When In2GaScN4 (space group I-4) is calculated with PBEsol, the atomic volume is 14 Å³/atom.

We ran PBE on Ni3N (space group P6322) (-2% biaxial strain in the (0001) plane) and found that its unit cell dimension a is 4.516 Å, its c is 4.406 Å, its calculated density is 8.111 g/cm3, its mean nearest-neighbor separation is 1.873 Å, its shortest center-to-vertex distance in the N coordination polyhedron is 1.873 Å and its maximum first-shell bond length around nitrogen is 1.873 Å. Experiment gives Ni3N (hexagonal, P6322) a = 4.62, c = 4.3 Å (recovered from 20 GPa and 2000 K, electron diffraction). Experiment gives unstrained Ni3N (hexagonal, P6322) a density of 7.66 g/cm³.

We ran LDA on ZrP2 (space group Pnma) (-1% uniaxial strain along [010]) (remark: doubtful: the average over energy may be far from the value at the Fermi level itself, and can even change the other way) and found that its electronic density of states near the Fermi level (within about 0.4 eV) is 0.179 states/eV per atom.

We ran r2SCAN+rVV10 on Zr2W2C3 (space group R3m) and found that its electronic density of states near the Fermi level (within about 0.2 eV) is 0.414 states/eV per atom.